Simulation summary

* TiTaCu (P4/nmm), (001) slab: DFT-r2SCAN ΔE_H* (r2SCAN) -0.773 eV
* Fe2VSe3 (P2_1/m), (10-1) slab: DFT-r2SCAN ΔE_H* (r2SCAN) 0.91 eV, ΔE_Cl* (r2SCAN) 0.38 eV, hydrogen adsorption energy minus chlorine adsorption energy with the r2SCAN meta-GGA functional 0.53 eV
* TbCu2Al3 (P6/mmm), (0001) surface, slab: large: DFT-r2SCAN ΔE_H* (r2SCAN) -0.727 eV
* Sr4Rh (Cmce), (100) surface, slab: large: DFT-r2SCAN ΔE_H* (r2SCAN) -0.698 eV
* GdCo2Ni2B (Cmmm), (001) surface, slab: large: DFT-r2SCAN ΔE_H* (r2SCAN) -0.93 eV, ΔE_N* (r2SCAN) -1.57 eV, hydrogen adsorption energy minus nitrogen adsorption energy with the r2SCAN meta-GGA functional 0.64 eV
* Hf2Si (I4/mcm): DFT-r2SCAN ΔE_H* (r2SCAN) -1.11 eV
* Heusler Co2MnGe, (110) slab: DFT-r2SCAN ΔE_H* (r2SCAN) -0.92 eV, ΔE_N* (r2SCAN) -0.95 eV, hydrogen adsorption energy minus nitrogen adsorption energy with the r2SCAN meta-GGA functional 0.02 eV
* ZnTi3N2 (P63/mmc), (10-10) surface: DFT-r2SCAN ΔE_H* (r2SCAN) -0.936 eV